{"formula": "FHoMoO4", "sg": "#14", "xc": "r2SCAN meta-GGA", "electron effective mass [m_e]": 3.90}
{"formula": "Cl6CsHgTl", "sg": "#149", "xc": "r2SCAN+rVV10 shifted to the HSE06 gap", "refractive index at long wavelengths": 1.78, "electronic permittivity": 3.16, "refractive index at 589 nm": 1.82, "birefringence at long wavelengths": 0.008, "birefringence at 589 nm": 0.012, "Abbe number": 22}
{"formula": "Al10Fe2Y", "sg": "#63", "xc": "r2SCAN meta-GGA", "nearest neighbours (Fe–Al) [Å]": 2.50, "nearest neighbours (Al–Al) [Å]": 2.55, "nearest neighbours (Y–Al) [Å]": 3.09}
{"formula": "C18H16B2F8N4", "sg": "#2", "xc": "HSE06 hybrid DFT", "calculated least direct gap [eV]": 2.86, "calculated band gap with spin-orbit coupling [eV]": 2.83}